Q: What does r2SCAN give for ordered MgS0.5Se0.25Te0.25 (No. 12)?
A: The mean distance from the Mg site to its 6 nearest neighbours is 2.738 Å.

Q: What does PBEsol give for Mg6SSe5 (No. 12)?
A: The mean distance from the Mg site to its 6 nearest neighbours is 2.704 Å.